DFT results

Ti$_4$Mo$_3$ (space group #8)
functional: r2SCAN
remark: metallic, and in good metals electrons carry most of the heat
bulk over shear modulus: 3.06
longitudinal sound speed: 5.73 km/s
transverse sound speed: 2.73 km/s
mean sound speed: 3.07 km/s
Debye temperature: 362 K
minimum lattice thermal conductivity: 0.97 W/(m K)

C$_{13}$H$_{12}$O$_4$ (space group #4)
functional: r2SCAN+rVV10
bulk over shear modulus: 2.24
longitudinal sound speed: 3.72 km/s
transverse sound speed: 1.97 km/s
mean sound speed: 2.20 km/s
Debye temperature: 317 K
minimum lattice thermal conductivity: 1.0 W/(m K)